Computed values

Li2BaNb2O7 (#139) by DFT (r2SCAN) → hole mass (harmonic mean over directions) 1.559 m_e
Ca4Bi2O (I4/mmm), +1.5% biaxial strain in the (100) plane by DFT (r2SCAN) → hole mass (harmonic mean over directions) 0.219 m_e, energy relative to the unstrained cell 3.551 meV/atom, mean in-plane stress, positive in tension 1.519 GPa
SrCaO2 (R-3m), -1% biaxial strain in the (0001) plane by DFT-PBEsol → hole mass (harmonic mean over directions) 0.804 m_e, energy relative to the unstrained cell 2.188 meV/atom, mean in-plane stress, positive in tension -2.149 GPa
C6H2B2Cl2O4 (#2) by DFT (LDA) (remark: doubtful) → hole mass (harmonic mean over directions) 1.670 m_e